DFT (PBEsol) run on PbSnS4 [#14] finished: ΔH_f = -0.27 eV atom⁻¹
DFT (LDA) run on ordered In0.25Ga0.75P0.5Sb0.5 [#160] finished: ΔH_f = -0.15 eV atom⁻¹
PET-MAD-S 1.6+D3(BJ) (machine-learned potential) run on NaClF2 [#12] finished: ΔH_f = -1.78 eV atom⁻¹
r2SCAN+rVV10 run on Co3MoCr2Ta6 [#71] finished: ΔH_f = -0.09 eV atom⁻¹